{"compound": "hydroxylated m-HfO₂(-111) with terminal and bridging OH coverages of 2.3 and 2.3 nm⁻²", "system": "O atom (bonded to C, and to Hf of the surface; one of 3 alike) of intact adsorbed dicobalt hexacarbonyl tert-butylacetylene, surface coverage 0.76 nm⁻²", "method": "HSE06 ΔSCF on r²SCAN+rVV10 geometries", "remark": "its lab check passed, but had no case like this; less sure, as electrons probably drifted into a level that the hole pulls down", "EB(O 1s) (adsorbate-free surface E_vac = 0, calibrated to one experimental line) [eV]": 539.35, "ΔEB(O 1s) relative to the substrate line [eV]": 4.16}
{"compound": "α-cristobalite SiO2(101) with 4.9 single silanols per nm²", "system": "band of the Si-O stretch of OH bonded to Si (mixed with the motion of the slab's own bonds; bend of OH bonded to Si; the higher in wavenumber of 2 such; 3 modes per cell) at the reacting site before the step O-SiMe3* + [AlMe2(OiPr)]2 → O-Al2Me3(OiPr)2* + SiMe4 (earlier: SiMe3(NMe2) binds at O-H and loses NMe2 as HNMe2), 1.6 nm² cell", "method": "GGA-PBEsol", "remark": "not checked against measurements; rough, from few k-points", "sum of the two in-plane components of the infrared intensity per cell [km/mol]": 300}